Computed values

Within PET-OMat-S (machine-learned potential), ZrMg2GeN4 (Pmn2_1, no. 31) (remark: without LO-TO splitting) is found to have a highest zone-center phonon frequency of 720 cm-1.